First-principles data

At the PBEsol level, In substituting for Si in 3C-SiC (F-43m) (1 in 16) shows a substitution energy E_sub of 4.26 eV. At the MACE-MPA-0+D3(BJ) (machine-learned potential) level, a B-on-Si substitution in alpha-quartz SiO2 (P3121) (substitution level 1/9) shows a substitution energy E_sub of 3.71 eV. At the PBE level, a P-on-S substitution (next to 2 Zn) in orthorhombic MgCd2ZnS2O2 (Amm2) (substitution level 1/8) shows a substitution energy E_sub of 2.48 eV. According to r²SCAN+D3(BJ), a P-on-N substitution (site 2 of 6) in monoclinic Ga4ScAlN6 (gallium scandium aluminum nitride) (Cm) (substitution level 1/18) has a substitution energy E_sub of 3.86 eV. At the PBEsol level, a N-on-C substitution (site 5 of 5) in trigonal Hf2Si3C5 (P3m1) (substitution level 1/15) shows a substitution energy E_sub of -1.00 eV. According to PBE+D3(BJ), a Ga-on-Si substitution (site 2 of 2) in α-Si3N4 (substitution level 1/12) (remark: doubtful: it includes the strain energy of another functional's geometry) has a substitution energy E_sub of 3.85 eV. According to SevenNet-0+D3(BJ) (machine-learned potential), a Br-on-S substitution (site 3 of 3) in trigonal In2Ga2S3Se (P3m1) (substitution level 1/12) has a substitution energy E_sub of -0.15 eV. At the MACE-MPA-0 (machine-learned potential) level, C substituting for B (site 1 of 2) in GaB2As3 (P3m1) (1 in 8) shows a substitution energy E_sub of 2.00 eV. At the LDA level, Hg substituting for Ga (next to 4 Ga and 8 Ta) in Ta2Ga3 (P4/m) (1 in 18) (remark: doubtful: it includes the strain energy of another functional's geometry) shows a substitution energy E_sub of 0.05 eV. According to PET-MAD-S 1.6 (machine-learned potential), Hf substituting for Nb in rock-salt NbC (Fm-3m) (1 in 16) has a substitution energy E_sub of -1.20 eV. According to PBE+D3(BJ), O substituting for N (site 1 of 3) in Al4N3P (Pm) (under +1.5% of biaxial strain in the (001) plane (on the ordered crystal's own axes), 1 in 12) (remark: doubtful: it includes the strain energy of another functional's geometry) has a substitution energy E_sub of -0.56 eV. According to rVV10, Br substituting for S in α-SnS (Pnma) (under +2.4% of biaxial strain in the (100) plane, 1 in 16) (remark: doubtful) has a substitution energy E_sub of 0.25 eV.